First-principles data

We ran ωB97M-V/SMD//B3LYP-D4 on Zn(OH)(H2O)2-SeH in an aqueous medium (before any attack on the bond shown by the dash) and found that its bond order (Wiberg) of the Zn–Se linkage to the departing fragment is 0.39, its charge of the central Zn in Knizia's intrinsic atomic orbital scheme is 1.45 e, its IAO atomic charge on the departing Se atom is -0.79 e, its HOMO eigenvalue is -8.636 eV and its lowest virtual orbital energy εL (possibly a diffuse state) is 0.662 eV.